Compound & Space group & Functional & Result \\
\hline
cesium silver mercury telluride (CsAgHgTe$_2$) & Cmme & r²SCAN+rVV10 & heat of formation -0.52 eV per atom \\
Rb2LiTiF6 & Fm-3m & r²SCAN+U & computed VBM–CBM gap 1.95 eV \\
Mn$_2$Th$_4$Sb$_3$N$_4$ & I4/mmm & r²SCAN & smallest principal plasma frequency 0.12 eV; ħω_p (largest principal component) 3.15 eV; r.m.s. velocity on the Fermi surface 5.91 10⁵ m/s; resistivity–mean free path product 48.2 10⁻¹⁶ Ω m²; minimum ρλ over the transport axes 32.2 10⁻¹⁶ Ω m²; charge-current spin polarization P$_j$ (majority spin positive) 0.0 % \\
potassium lithium iron selenide (K$_2$LiFe$_3$Se$_4$) & Cm & r²SCAN & V/N 22.2 Å³/atom \\